Simulation summary

1. La₂Rh₂Zn, slab cut parallel to the (001) plane, ca. 12 Å thick, in the ordered crystal's own setting, outermost Rh sites occupied by Co: PBEsol calculated band-gap energy 0.0 eV